Computed values

(110) cubic Cs$_{2}$NaCrF$_{6}$ surface in Fm$\bar{3}$m, thickness t = 9.2 Å by PBEsol => calculated VBM–CBM gap 1.62 eV
cubic Cs$_{4}$HF$_{3}$ in Pm$\bar{3}$m, neutral cesium monovacancy (next to 6 F), 32-atom host supercell, chemical potentials taken from the elemental phases by PBEsol => formation energy E$_{f}$ 3.20 eV
IrK2RbH6 in Fm-3m, neutral antisite Rb on the K sublattice, 30-atom supercell, referenced to the pure elements by rev-vdW-DF2 (remark: doubtful: it includes the strain energy of another functional's geometry) => formation energy E$_{f}$ 0.01 eV
tetragonal ScZrAl in I4mm, tantalum replacing zirconium, on 1 of 9 sublattice sites by r2SCAN+SOC => substitution energy 0.67 eV